| Crystal | System | Theory | Remark | Impurity segregation energy with respect to the substitutional position in bulk Au (negative = attractive) [eV] |
|---|---|---|---|---|
| F impurity at the Σ5 (310)[001] symmetric tilt grain boundary in face-centered cubic Au | substituting for Au 0.4 Å from the boundary plane, one solute atom per 0.54 nm² | r²SCAN | this method missed its lab check; the solute relaxes over 1 Å off that site | -0.19 |